When the band of the C-H stretch of CH bonded to two C and Ru (8 modes per cell) at the reacting site after the step RuCp2 → C10H9Ru* + H* (RuCp2 dissociates at a C-H bond of a ring) on O/Ru(0001) at θ = 1/4 ML, hcp hollow sites, (2×2) (1.0 nm² cell) is calculated with r²SCAN+rVV10 (remark: such values missed their lab check in r2SCAN+rVV10; the product may have lower forms), the intensity-weighted band center in the harmonic approximation is 3225 cm^-1, the anharmonic wavenumber estimated from a Morse potential is 3099 cm^-1 and the harmonic wavenumber with deuterium substituted for hydrogen is 2395 cm^-1.
When the band of the C-C stretch of CH bonded to two C and Hf (mixed with the bend of CH bonded to two C and Hf; the 2nd highest in wavenumber of 3 such; 6 modes per cell) at the reacting site after the step O-H* + Hf(MeCp)2Me(OMe) → O-Hf(MeCp)2Me* + MeOH on alpha-cristobalite SiO2 (101) surface carrying 4.9 × 10¹⁴ single silanols/cm² (1.6 nm² cell) is calculated with r²SCAN+rVV10 (remark: such values missed their lab check in r2SCAN+rVV10; the product may have lower forms), the intensity-weighted band center in the harmonic approximation is 1419 cm^-1 and the harmonic wavenumber with deuterium substituted for hydrogen is 1362 cm^-1.
When P on N's site next to interstitial F in wurtzite GaN in P63mc (charge -1, Cs symmetry, local vibrational mode: the 7th highest of 9, in a phonon gap) is calculated with r2SCAN (remark: its lab check passed, but had no case like this; the structure may be metastable in r2SCAN), the harmonic wavenumber ν̃ is 427 cm^-1.
We ran RPBE at r²SCAN's lattice on the N–N complex (N_C–N_i) in 4H-SiC in P6_3mc, no. 186 (4H polytype, charge +1, Cs symmetry, local vibrational mode: the highest of 5, mainly a stretch of C-N) and found that its harmonic wavenumber ν̃ is 1289 cm^-1.
When the band of the bend of CH bonded to two C (the 6th highest in wavenumber of 7 such; one mode per cell) at the reacting site after the step Si-H* + CoCp2 → Si-C5H5* + CoH(C5H5) on H-terminated Si(100)-(2×1) (one H per dimer atom) (1.2 nm² cell) is calculated with rev-vdW-DF2 (remark: the product may have lower forms), the band position (harmonic approximation) is 743 cm^-1.
We ran PBEsol on the band of the bend of OH bonded to two Hf (the 2nd highest in wavenumber of 3 such; one mode per cell) at the reacting site after the step O-H* + Si2Cl6 → O-Si(SiCl3)Cl2* + HCl (SiCl3 = trichlorosilyl) on hydroxylated m-HfO2(-111) with 2.3 terminal and 2.3 bridging OH groups per nm² (1.3 nm² cell) (remark: such values missed their lab check in r2SCAN+rVV10; the product may have lower forms) and found that its band position (harmonic approximation) is 1008 cm^-1.
When the band of the rock of CH2 bonded to C and Ru (mixed with the rock of CH3 bonded to C; C-C stretch of CH3 bonded to C; the higher in wavenumber of 2 such; one mode per cell) at the reacting site after the step Ru(dmbd)(CO)3 → Ru(dmbd)(CO)2* + CO* (dmbd = 2,3-dimethylbutadiene) on pristine Mo(110) slab (1.1 nm² cell) is calculated with PBEsol (remark: such values missed their lab check in r2SCAN+rVV10; the product may have lower forms), the band position (harmonic approximation) is 1161 cm^-1.
We ran HSE06 on Al on Ge's site next to N on Ge's site in diamond-cubic Ge in Fd-3m (at the measured lattice, charge 0, C3v symmetry, local vibrational mode: the 2nd highest of 4, 2-fold degenerate) and found that its ω_harm (64-site cell, 1 k-point) is 418 cm^-1.
When the band of the antisymmetric N-C stretch of CH3 bonded to N (3 modes per cell) at the reacting site after the step O-H* + Hf(NMe2)4 → O-Hf(NMe2)3* + HNMe2 on OH/NH-terminated β-Si3N4(0001) (6.0 OH nm⁻², 6.0 NH nm⁻²) (1.5 nm² cell) is calculated with rev-vdW-DF2 (remark: such values missed their lab check in r2SCAN+rVV10; the product may have lower forms), the intensity-weighted band center in the harmonic approximation is 1151 cm^-1.
We ran r2SCAN on C on As's site next to S on As's site in zinc-blende GaAs in F-43m (charge 0, Cs symmetry, local vibrational mode: the 3rd highest of 3, mainly a stretch of Ga-C) and found that its harmonic wavenumber ν̃ is 539 cm^-1, its ω_harm (64-site cell, 1 k-point) is 542 cm^-1 and its harmonic frequency with ¹³C substituted for ¹²C at the defect C atom is 519 cm^-1.
When the C–Ca complex (C_O–Ca_Zr) in baddeleyite (ZrO2) (charge +4, at a 3-fold site of O, C1 symmetry, local vibrational mode: the 2nd highest of 4) is calculated with RPBE at r²SCAN's lattice (remark: its lab check passed, but had no case like this), the harmonic wavenumber ν̃ is 1414 cm^-1.
When the band of the rock of NH2 bonded to Al (mixed with the Al-N stretch of NH2 bonded to Al; 4 modes per cell) at the reacting site after the step N-H* + N-Hf(NH2)3* → (N)2Hf(NH2)2* + NH3 (earlier: HfCl4 binds at N-H and loses Cl as HCl, then NH3 replaces the grafted group's Cl with NH2, releasing HCl (three times)) on NH2/H-terminated AlN(10-10) (one NH2 on each surface Al, one H on each surface N) (0.9 nm² cell) is calculated with PBEsol (remark: the product may have lower forms), the intensity-weighted band center in the harmonic approximation is 714 cm^-1.
We ran PBEsol on the band of the symmetric Hf-O stretch of O bonded to two Al and Hf (mixed with the skeletal bend at Al bonded to six O; bend of OH bonded to two Al and Hf; one mode per cell) at the reacting site before the step O-H* + (O)2HfCl2* → (O)3HfCl* + HCl (earlier: HfCl4 binds at O-H and loses Cl as HCl, then the grafted group loses Cl as HCl to another O-H) on hydroxylated α-Al2O3(0001), with 15.3 bridging OH per nm² (1.4 nm² cell) (remark: such values missed their lab check in r2SCAN+rVV10) and found that its band position (harmonic approximation) is 849 cm^-1.
We ran rev-vdW-DF2 on the band of the bend of OH bonded to Ga and In (the lower in wavenumber of 2 such; one mode per cell) at the reacting site before the step O-H* + Si2Cl6 → O-Si(SiCl3)Cl2* + HCl (SiCl3 = trichlorosilyl) on amorphous InGaZnO4 with 6.9 OH per nm² (1.2 nm² cell) (remark: such values missed their lab check in r2SCAN+rVV10; one small patch, and a learned potential made the glass; less sure, as it couples to atoms that were held) and found that its band position (harmonic approximation) is 393 cm^-1.